Simulation summary

Calculations on the reaction O-W(NtBu)2(NMe2)* + N2H4 → O-W(NtBu)2(NHNH2)* + HNMe2 (co-reactant's ligand exchange; following O-H* + W(NtBu)2(NMe2)2 → O-W(NtBu)2(NMe2)* + HNMe2; the grafted W is bonded to one O of the surface) on α-cristobalite SiO2(101) surface with 4.9 single silanol groups/nm² (1.63 nm² cell) with r2SCAN+rVV10 yield a highest occupied level of the slab (before the step, relative to vacuum) of -5.58 eV, a lowest unoccupied level of the slab (before the step, relative to vacuum) of -1.39 eV and a change in the cell's outward dipole (at the transition state, from the surface before the step) of 0.25 e Å.
With r2SCAN+rVV10, we obtain for the etch step (*Si)3Si(CH3) + HF(g) → (*Si)2SiF(CH3) + *SiH (HF breaking the Si-Si back bond) on H-covered Si(111) with one adatom bound to each topmost Si (1.15 nm² cell) (remark: its k-points omit Γ, so the gap may be too wide) a highest occupied level of the slab (before the step, relative to vacuum) of -4.89 eV and a lowest unoccupied level of the slab (before the step, relative to vacuum) of -3.47 eV.